Calculated properties

Compound  Space group  System  Method  Remark  Result
AlF₃(s)  R-3c  etch reaction AlF3(s) + Hhfac(g) → AlF2(hfac)(g) + HF(g)  HSE06-D3(BJ)//r²SCAN+rVV10  only r2SCAN+rVV10 has a lab check's verdict  overall energy of reaction per atom etched 2.20 eV
cubic Al₃Sc  Pm3̄m  Mn replacing Sc at the coherent twin interface with (111) twin plane  PBEsol on r²SCAN geometries  not checked against measurements; the reference site may not be converged  segregation energy at the site closest to the fault plane (negative = bound) -0.002 eV; E_seg at the most stable site near the fault, negative for binding -0.114 eV